BiScTe3 (R3m) by r2SCAN+rVV10 => vibrational free energy F_vib at T = 50 K 19 meV per atom, vibrational free energy F_vib at T = 100 K 11 meV per atom, vibrational free energy F_vib at T = 200 K -18 meV per atom, vibrational free energy F_vib at T = 298 K -60 meV per atom, vibrational free energy F_vib at T = 600 K -230 meV per atom, vibrational free energy F_vib at T = 1000 K -516 meV per atom
Tm2SiO5 (thulium oxyorthosilicate) (P2_1/c) by r2SCAN => vibrational free energy F_vib at T = 50 K 76 meV per atom, vibrational free energy F_vib at T = 100 K 74 meV per atom, vibrational free energy F_vib at T = 200 K 65 meV per atom, vibrational free energy F_vib at T = 298 K 49 meV per atom, vibrational free energy F_vib at T = 600 K -34 meV per atom, vibrational free energy F_vib at T = 1000 K -197 meV per atom
Sr2HfO4 (P42/ncm) by r2SCAN => vibrational free energy F_vib at T = 50 K 51 meV per atom, vibrational free energy F_vib at T = 100 K 48 meV per atom, vibrational free energy F_vib at T = 200 K 35 meV per atom, vibrational free energy F_vib at T = 298 K 13 meV per atom, vibrational free energy F_vib at T = 600 K -95 meV per atom, vibrational free energy F_vib at T = 1000 K -294 meV per atom
Cu4MnSn (F-43m) by r2SCAN => vibrational free energy F_vib at T = 50 K 27 meV per atom, vibrational free energy F_vib at T = 100 K 23 meV per atom, vibrational free energy F_vib at T = 200 K 1 meV per atom, vibrational free energy F_vib at T = 298 K -31 meV per atom, vibrational free energy F_vib at T = 600 K -174 meV per atom, vibrational free energy F_vib at T = 1000 K -423 meV per atom
K3SbSe3 (P2_13) by r2SCAN+rVV10 => vibrational free energy F_vib at T = 50 K 19 meV per atom, vibrational free energy F_vib at T = 100 K 12 meV per atom, vibrational free energy F_vib at T = 200 K -17 meV per atom, vibrational free energy F_vib at T = 298 K -57 meV per atom, vibrational free energy F_vib at T = 600 K -225 meV per atom, vibrational free energy F_vib at T = 1000 K -507 meV per atom
B4GaNa3O9 (P2_1/m) by r2SCAN => vibrational free energy F_vib at T = 50 K 102 meV per atom, vibrational free energy F_vib at T = 100 K 101 meV per atom, vibrational free energy F_vib at T = 200 K 94 meV per atom, vibrational free energy F_vib at T = 298 K 82 meV per atom, vibrational free energy F_vib at T = 600 K 15 meV per atom, vibrational free energy F_vib at T = 1000 K -124 meV per atom
Na8UO6 (R-3) by r2SCAN+rVV10 => vibrational free energy F_vib at T = 50 K 47 meV per atom, vibrational free energy F_vib at T = 100 K 45 meV per atom, vibrational free energy F_vib at T = 200 K 34 meV per atom, vibrational free energy F_vib at T = 298 K 12 meV per atom, vibrational free energy F_vib at T = 600 K -92 meV per atom, vibrational free energy F_vib at T = 1000 K -289 meV per atom
Ba2CoNbO6 (I4/mmm) by r2SCAN+U => vibrational free energy F_vib at T = 50 K 55 meV per atom, vibrational free energy F_vib at T = 100 K 53 meV per atom, vibrational free energy F_vib at T = 200 K 42 meV per atom, vibrational free energy F_vib at T = 298 K 22 meV per atom, vibrational free energy F_vib at T = 600 K -76 meV per atom, vibrational free energy F_vib at T = 1000 K -264 meV per atom
MoN2 (molybdenum dinitride) (P6_3/mmc) by r2SCAN => vibrational free energy F_vib at T = 50 K 102 meV per atom, vibrational free energy F_vib at T = 100 K 101 meV per atom, vibrational free energy F_vib at T = 200 K 98 meV per atom, vibrational free energy F_vib at T = 298 K 90 meV per atom, vibrational free energy F_vib at T = 600 K 37 meV per atom, vibrational free energy F_vib at T = 1000 K -85 meV per atom
Br10CoEr6 (P-1) by r2SCAN+rVV10 => vibrational free energy F_vib at T = 50 K 20 meV per atom, vibrational free energy F_vib at T = 100 K 13 meV per atom, vibrational free energy F_vib at T = 200 K -16 meV per atom, vibrational free energy F_vib at T = 298 K -55 meV per atom, vibrational free energy F_vib at T = 600 K -222 meV per atom, vibrational free energy F_vib at T = 1000 K -502 meV per atom
CaO2Zn (Pna2_1) by r2SCAN => vibrational free energy F_vib at T = 50 K 56 meV per atom, vibrational free energy F_vib at T = 100 K 54 meV per atom, vibrational free energy F_vib at T = 200 K 43 meV per atom, vibrational free energy F_vib at T = 298 K 23 meV per atom, vibrational free energy F_vib at T = 600 K -74 meV per atom, vibrational free energy F_vib at T = 1000 K -260 meV per atom
NaLa2(CO3)3F (P-6m2) by r2SCAN => vibrational free energy F_vib at T = 50 K 95 meV per atom, vibrational free energy F_vib at T = 100 K 94 meV per atom, vibrational free energy F_vib at T = 200 K 84 meV per atom, vibrational free energy F_vib at T = 298 K 67 meV per atom, vibrational free energy F_vib at T = 600 K -16 meV per atom, vibrational free energy F_vib at T = 1000 K -176 meV per atom
As2BaMnO8 (C2/m) by r2SCAN+U => vibrational free energy F_vib at T = 50 K 74 meV per atom, vibrational free energy F_vib at T = 100 K 72 meV per atom, vibrational free energy F_vib at T = 200 K 63 meV per atom, vibrational free energy F_vib at T = 298 K 46 meV per atom, vibrational free energy F_vib at T = 600 K -40 meV per atom, vibrational free energy F_vib at T = 1000 K -207 meV per atom
CrO6SmTe (P-31c) by r2SCAN+U => vibrational free energy F_vib at T = 50 K 72 meV per atom, vibrational free energy F_vib at T = 100 K 71 meV per atom, vibrational free energy F_vib at T = 200 K 63 meV per atom, vibrational free energy F_vib at T = 298 K 48 meV per atom, vibrational free energy F_vib at T = 600 K -32 meV per atom, vibrational free energy F_vib at T = 1000 K -193 meV per atom
RbUO2(NO3)3 (rubidium uranyl nitrate) (R-3c) by r2SCAN => vibrational free energy F_vib at T = 50 K 93 meV per atom, vibrational free energy F_vib at T = 100 K 89 meV per atom, vibrational free energy F_vib at T = 200 K 74 meV per atom, vibrational free energy F_vib at T = 298 K 52 meV per atom, vibrational free energy F_vib at T = 600 K -46 meV per atom, vibrational free energy F_vib at T = 1000 K -227 meV per atom
Ca5N6Si2 (C2/m) by r2SCAN => vibrational free energy F_vib at T = 50 K 72 meV per atom, vibrational free energy F_vib at T = 100 K 71 meV per atom, vibrational free energy F_vib at T = 200 K 63 meV per atom, vibrational free energy F_vib at T = 298 K 48 meV per atom, vibrational free energy F_vib at T = 600 K -34 meV per atom, vibrational free energy F_vib at T = 1000 K -196 meV per atom
TlP5 (thallium pentaphosphide) (Pmc2_1) by r2SCAN => vibrational free energy F_vib at T = 50 K 44 meV per atom, vibrational free energy F_vib at T = 100 K 39 meV per atom, vibrational free energy F_vib at T = 200 K 21 meV per atom, vibrational free energy F_vib at T = 298 K -7 meV per atom, vibrational free energy F_vib at T = 600 K -132 meV per atom, vibrational free energy F_vib at T = 1000 K -355 meV per atom
CaHPO3·H2O (P2_1/c) by r2SCAN+rVV10 => vibrational free energy F_vib at T = 50 K 154 meV per atom, vibrational free energy F_vib at T = 100 K 153 meV per atom, vibrational free energy F_vib at T = 200 K 146 meV per atom, vibrational free energy F_vib at T = 298 K 134 meV per atom, vibrational free energy F_vib at T = 600 K 70 meV per atom, vibrational free energy F_vib at T = 1000 K -59 meV per atom
MgO5Zr2 (Cmcm) by r2SCAN => vibrational free energy F_vib at T = 50 K 68 meV per atom, vibrational free energy F_vib at T = 100 K 67 meV per atom, vibrational free energy F_vib at T = 200 K 59 meV per atom, vibrational free energy F_vib at T = 298 K 44 meV per atom, vibrational free energy F_vib at T = 600 K -37 meV per atom, vibrational free energy F_vib at T = 1000 K -201 meV per atom
MnNb2S6 (C2/m) by r2SCAN+rVV10 => vibrational free energy F_vib at T = 50 K 46 meV per atom, vibrational free energy F_vib at T = 100 K 44 meV per atom, vibrational free energy F_vib at T = 200 K 32 meV per atom, vibrational free energy F_vib at T = 298 K 11 meV per atom, vibrational free energy F_vib at T = 600 K -94 meV per atom, vibrational free energy F_vib at T = 1000 K -292 meV per atom
Ba2CoMoO6 (Fm-3m) by r2SCAN+U => vibrational free energy F_vib at T = 50 K 56 meV per atom, vibrational free energy F_vib at T = 100 K 54 meV per atom, vibrational free energy F_vib at T = 200 K 43 meV per atom, vibrational free energy F_vib at T = 298 K 23 meV per atom, vibrational free energy F_vib at T = 600 K -76 meV per atom, vibrational free energy F_vib at T = 1000 K -263 meV per atom
ordered Sb2Se2.25S0.75 (P-1) by r2SCAN+rVV10 => vibrational free energy F_vib at T = 50 K 23 meV per atom, vibrational free energy F_vib at T = 100 K 16 meV per atom, vibrational free energy F_vib at T = 200 K -10 meV per atom, vibrational free energy F_vib at T = 298 K -48 meV per atom, vibrational free energy F_vib at T = 600 K -207 meV per atom, vibrational free energy F_vib at T = 1000 K -478 meV per atom
LaCr3(BO3)4 (lanthanum chromium borate) (R32) by r2SCAN+U => vibrational free energy F_vib at T = 50 K 101 meV per atom, vibrational free energy F_vib at T = 100 K 101 meV per atom, vibrational free energy F_vib at T = 200 K 95 meV per atom, vibrational free energy F_vib at T = 298 K 84 meV per atom, vibrational free energy F_vib at T = 600 K 20 meV per atom, vibrational free energy F_vib at T = 1000 K -116 meV per atom
Gd3InO6 (Cmc2_1) by r2SCAN => vibrational free energy F_vib at T = 50 K 54 meV per atom, vibrational free energy F_vib at T = 100 K 52 meV per atom, vibrational free energy F_vib at T = 200 K 40 meV per atom, vibrational free energy F_vib at T = 298 K 20 meV per atom, vibrational free energy F_vib at T = 600 K -80 meV per atom, vibrational free energy F_vib at T = 1000 K -270 meV per atom